Calculated properties

SevenNet-0 (machine-learned potential) gives Hg₂P₃ in C2/m, No. 12 (remark: doubtful: it relaxed to a cell whose proportions differ from the given one's by over 8%) a volume of 26 Å³ per atom.

r2SCAN gives VMn₄O₈ in C2/m, No. 12 a net moment of 1.3 μB per atom.

PBEsol gives Pt3Al4 in C2/m a density of states within about 0.2 eV of the Fermi level of 0.387 states/eV per atom.

MACE-MPA-0 (machine-learned potential) gives Sn₂LaNaO₆ in Pmm2, No. 25 (remark: without LO-TO splitting) a top optical phonon of 725 cm⁻¹.

PBEsol predicts that Sn₂SSe in R3̄m, No. 166 has an elastic constant C44 of 50.88 GPa, a Poisson's ratio (Hill average) of 0.272, a longitudinal speed of sound in a polycrystal of 4.137 km/s, a transverse speed of sound in a polycrystal of 2.314 km/s and an elastic Debye temperature of 262.4 K.

r2SCAN gives WGeSi in I4mm, No. 107 (at 6 GPa) a lattice constant a of 3.237 Å, a lattice constant c of 7.929 Å, a density of 11.38 g/cm³, a mean distance to the nearest neighbour of 2.605 Å, a shortest distance from Ge to its first shell of neighbours of 2.600 Å and a longest distance from Ge to its first shell of neighbours of 2.665 Å.

GFN1-xTB (tight binding) gives Al₅GaAs₆ in Cm, No. 8 (+2% uniaxial strain along [100]) a volume of 22 Å³ per atom.

revPBE gives Sr4As2O in I4/mmm (+1.5% uniaxial strain along [110]) an energy relative to the unstrained cell of 1.491 meV/atom and a uniaxial stress, positive in tension of 1.104 GPa.